Simulation summary

| Formula | Space group | Theory | Remark | Result |
|---|---|---|---|---|
| CsRbLiAlH6 | P3m1 | TASK | - | electron effective mass 0.49 electron masses |
| Nb5Al | Cmmm | PET-OMat-S (machine-learned potential) | without LO-TO splitting | highest zone-center phonon 313 cm⁻¹ |
| In3GaSb4Se4 | Cm | rVV10 | - | hole mass (harmonic mean over directions) 0.837 m_e; shear modulus (Hill average) 9.89 GPa; Young's modulus (Hill average) 25.86 GPa; highest zone-centre vibration of the computed cell 218.8 cm⁻¹; energy of mixing from InSbSe and GaSbSe in the Pm structure 5.346 meV/atom; Poisson's ratio (Hill average) 0.308 |
| LaCl2I | R-3m | PET-OMAD-S+D3(BJ) (machine-learned potential) | - | bulk modulus 46 GPa |